Ga dangling bond with three N back-bonds plus an added O atom near the interface between SiO$_2$ and the polar faces of GaN, 0.7 Å into the GaN from interface 1, the Ga face, (0001), of GaN against SiO2 by r2SCAN (remark: one site in one model; the site was built around H, so may be tight; a lower structure may be missing; the passivant also bonds to other atoms; not checked against measurements) → ΔE$_{rxn}$ for passivation at E$_F$ = (E$_C$ + E$_V$)/2 of GaN (molecular O$_2$ reservoir, negative = exothermic) -1.07 eV, passivation reaction energy (negative if exothermic) from H2O, releasing H2 (Fermi level at mid-gap of GaN) 1.41 eV